First-principles data

DFT-HSE06 predicts that the C-Zn pair (CAl–ZnAl) in alpha-alumina (charge +1, spin 1/2, about C1 symmetry, nucleus: O with 3 Al at 1.77 to 1.87 Å, 2.58 Å from the atom with the most spin) has an isotropic hyperfine parameter a for ¹⁷O of -9.89 MHz, an electron–nuclear dipolar coupling constant T for ¹⁷O (A∥ = A_iso + 2T) of -7.04 MHz, an eQV_zz/h at the ¹⁷O nucleus of 3.92 MHz, a η of 0.24, a ∫(ρ↑ − ρ↓) dV over the atom's Voronoi cell of 0.038 electrons and a Ns↑ − Ns↓ in the atom's PAW sphere of 0.002 electrons.
DFT-HSE06 gives the La-Si pair (LaHf–SiHf) in ferroelectric orthorhombic hafnium oxide (charge 0, spin 1/2, about C1 symmetry, nucleus: O with 1 O at 2.09 Å and 3 Hf at 2.14 to 2.23 Å, with the most spin) (remark: a lower, rearranged state exists; the electron may be partly the host's own) an isotropic hyperfine parameter a for ¹⁷O of -73.6 MHz, an electron–nuclear dipolar coupling constant T for ¹⁷O (A∥ = A_iso + 2T) of -101 MHz, an eQV_zz/h at the ¹⁷O nucleus of -10.3 MHz, a η of 0.22, a ∫(ρ↑ − ρ↓) dV over the atom's Voronoi cell of 0.635 electrons and a Ns↑ − Ns↓ in the atom's PAW sphere of 0.013 electrons.
PBEsol on HSE06 geometries gives Fe on La's site in hexagonal La2O3 (space group P-3m1) (charge +3, spin 2, about C1 symmetry, nucleus: O with 5 La at 2.61 to 2.81 Å and 4 O at 2.87 to 2.95 Å, 3.43 Å from the atom with the most spin) (remark: this charge is never the stable one; a lower, rearranged state exists; not a gapped ground state in this method) an isotropic hyperfine parameter a for ¹⁷O of -5.46 MHz, an electron–nuclear dipolar coupling constant T for ¹⁷O (A∥ = A_iso + 2T) of -21.5 MHz, an eQV_zz/h at the ¹⁷O nucleus of -9.79 MHz and a ∫(ρ↑ − ρ↓) dV over the atom's Voronoi cell of 0.622 electrons.
PBEsol on HSE06 geometries gives the Li-Mg pair (LiZn–MgZn) in wurtzite zinc oxide (charge 0, spin 1/2, about Cs symmetry, nucleus: O with 1 Li at 1.89 Å, 1 Mg at 1.93 Å and 2 Zn at 1.94 Å, 3.36 Å from the atom with the most spin) (remark: another electronic state than HSE06's) an isotropic hyperfine parameter a for ¹⁷O of -0.47 MHz, an electron–nuclear dipolar coupling constant T for ¹⁷O (A∥ = A_iso + 2T) of -2.39 MHz, an eQV_zz/h at the ¹⁷O nucleus of 3.04 MHz and a ∫(ρ↑ − ρ↓) dV over the atom's Voronoi cell of 0.014 electrons.
PBEsol on HSE06 geometries predicts that the Ge-Mg pair (GeSi–MgSi) in quartz (silica) (space group P3_221, No. 154) (charge -1, spin 1/2, about C1 symmetry, nucleus: O with 1 Si at 1.61 Å and 1 Ge at 1.74 Å, 2.86 Å from the atom with the most spin) (remark: HSE06, which gave the structure, may spread the hole too far) has an isotropic hyperfine parameter a for ¹⁷O of 0.21 MHz, an electron–nuclear dipolar coupling constant T for ¹⁷O (A∥ = A_iso + 2T) of -4.93 MHz, an eQV_zz/h at the ¹⁷O nucleus of -6.37 MHz and a ∫(ρ↑ − ρ↓) dV over the atom's Voronoi cell of 0.028 electrons.
r2SCAN on HSE06 geometries predicts that Mn on Ti's site in anatase TiO2 (space group I41/amd) (charge +1, spin 2, about Cs symmetry, nucleus: O with 1 Mn at 1.88 Å and 2 Ti at 1.95 to 2.02 Å, 1.88 Å from the atom with the most spin, mean of 2 alike) (remark: a lower, rearranged state exists; a state with opposed spins is lower; the ground state is unsure; in a test radical the isotropic part was over 25% off the all-electron value) has an isotropic hyperfine parameter a for ¹⁷O of -5.29 MHz and an electron–nuclear dipolar coupling constant T for ¹⁷O (A∥ = A_iso + 2T) of -4.15 MHz.
DD-PBE0 on HSE06 geometries gives the La-Ta pair (LaHf–TaHf) in ordered Hf0.5Zr0.5O2 (space group Pc, No. 7) (polar orthorhombic phase, Hf and Zr in alternate (001) planes, charge +1, spin 1/2, about C1 symmetry, nucleus: O with 2 Hf at 2.03 to 2.15 Å and 1 Zr at 2.16 Å, 4.55 Å from the atom with the most spin) (remark: a lower, rearranged state exists) an isotropic hyperfine parameter a for ¹⁷O of -3.43 MHz, an electron–nuclear dipolar coupling constant T for ¹⁷O (A∥ = A_iso + 2T) of -4.25 MHz, an eQV_zz/h at the ¹⁷O nucleus of 1.42 MHz and a ∫(ρ↑ − ρ↓) dV over the atom's Voronoi cell of 0.024 electrons.
r2SCAN on HSE06 geometries predicts that Ir on Sn's site in rutile SnO2 (space group P42/mnm) (charge +1, spin 1, about D2h symmetry, nucleus: O with 1 Ir at 1.97 Å and 2 Sn at 2.09 to 2.12 Å, 1.97 Å from the atom with the most spin, mean of 4 alike) (remark: in a test radical the isotropic part was over 25% off the all-electron value) has an isotropic hyperfine parameter a for ¹⁷O of -7.66 MHz and an electron–nuclear dipolar coupling constant T for ¹⁷O (A∥ = A_iso + 2T) of -9.58 MHz.
DD-PBE0 on HSE06 geometries gives an oxygen–yttrium divacancy (VO–VY) in bixbyite yttrium oxide (charge 0, spin 1/2, on the Y site with 6 O at a mean 2.28 Å, about C1 symmetry, nucleus: O with 3 Y at 2.12 to 2.22 Å, 3.28 Å from the atom with the most spin) (remark: this charge is never the stable one) an isotropic hyperfine parameter a for ¹⁷O of -2.61 MHz, an electron–nuclear dipolar coupling constant T for ¹⁷O (A∥ = A_iso + 2T) of -3.15 MHz and a ∫(ρ↑ − ρ↓) dV over the atom's Voronoi cell of 0.018 electrons.
r2SCAN on HSE06 geometries predicts that Ru on Zr's site in monoclinic ZrO2 (space group P21/c) (charge +2, spin 1, about C1 symmetry, nucleus: O with 1 Ru at 2.01 Å and 3 Zr at 2.21 to 2.34 Å, 2.01 Å from the atom with the most spin) (remark: the ground state is unsure; in a test radical the isotropic part was over 25% off the all-electron value) has an isotropic hyperfine parameter a for ¹⁷O of -5.22 MHz and an electron–nuclear dipolar coupling constant T for ¹⁷O (A∥ = A_iso + 2T) of 4.30 MHz.
DD-PBE0 on HSE06 geometries gives the Cl-Fe pair (ClO–FeGa) in beta-gallium oxide (space group C2/m, No. 12) (charge +1, spin 5/2, on the O site with 3 Ga at a mean 1.91 Å and the Ga site with 6 O at a mean 2.00 Å, about C1 symmetry, nucleus: O with 3 Ga at 1.88 to 2.09 Å and 1 Fe at 2.06 Å, 2.06 Å from the atom with the most spin) an isotropic hyperfine parameter a for ¹⁷O of -10.3 MHz, an electron–nuclear dipolar coupling constant T for ¹⁷O (A∥ = A_iso + 2T) of -3.04 MHz, an eQV_zz/h at the ¹⁷O nucleus of -2.72 MHz and a ∫(ρ↑ − ρ↓) dV over the atom's Voronoi cell of 0.089 electrons.
DFT-HSE06 predicts that the N-vacancy pair (NO–VO) in magnesium oxide (MgO) (space group Fm-3m, No. 225) (charge +2, spin 1/2, about C2 symmetry, nucleus: O with 6 Mg at 2.09 to 2.12 Å, 3.03 Å from the atom with the most spin, mean of 2 alike) has an isotropic hyperfine parameter a for ¹⁷O of -2.71 MHz, an electron–nuclear dipolar coupling constant T for ¹⁷O (A∥ = A_iso + 2T) of -2.74 MHz, an eQV_zz/h at the ¹⁷O nucleus of -0.20 MHz, a η of 0.49, a ∫(ρ↑ − ρ↓) dV over the atom's Voronoi cell of 0.014 electrons and a Np↑ − Np↓ in the atom's PAW sphere of 0.013 electrons.
DFT-HSE06 gives the P-Ti pair (PSi–TiHf) in zircon-type hafnium silicate (charge -3, spin 1, about C1 symmetry, nucleus: O with 1 Si at 1.60 Å, 1 Ti at 2.10 Å and 1 Hf at 2.13 Å, 2.1 Å from the atom with the most spin) an isotropic hyperfine parameter a for ¹⁷O of 5.29 MHz, an electron–nuclear dipolar coupling constant T for ¹⁷O (A∥ = A_iso + 2T) of -0.18 MHz, an eQV_zz/h at the ¹⁷O nucleus of -2.75 MHz, a η of 0.64, a ∫(ρ↑ − ρ↓) dV over the atom's Voronoi cell of 0.043 electrons and a Ns↑ − Ns↓ in the atom's PAW sphere of -0.001 electrons.
PBEsol on HSE06 geometries gives Tc on Ge's site in rutile GeO2 (space group P42/mnm) (charge +1, spin 1, about C2h symmetry, nucleus: O with 2 Ge at 1.88 to 1.92 Å and 1 Tc at 1.94 Å, 1.94 Å from the atom with the most spin, mean of 2 alike) (remark: the ground state is unsure) an isotropic hyperfine parameter a for ¹⁷O of -0.66 MHz, an electron–nuclear dipolar coupling constant T for ¹⁷O (A∥ = A_iso + 2T) of -5.30 MHz, an eQV_zz/h at the ¹⁷O nucleus of 5.58 MHz and a ∫(ρ↑ − ρ↓) dV over the atom's Voronoi cell of 0.106 electrons.